{"formula": "S substituting for Al at the Σ3 (112)[1-10] symmetric tilt grain boundary in CsCl-type NiAl", "case": "1.24 solute atoms per nm²", "xc": "RPBE", "remark": "not checked against measurements", "ΔE_seg, most stable site, referenced to the like site in bulk NiAl (negative for binding) [eV]": -0.69}